First-principles data

When a Cu atom occupying a Hf lattice site in monoclinic HfO2 (space group P2_1/c) (net spin moment: 2 μB for charge -1, 1 μB for charge -2, metastable defect configuration for charge -1) is calculated with r2SCAN, the configuration-coordinate difference ΔQ between the q = -1 and q = -2 equilibrium geometries is 7.69 amu^½ Å and the ΔR_max between charge states -1 and -2 is 0.81 Å.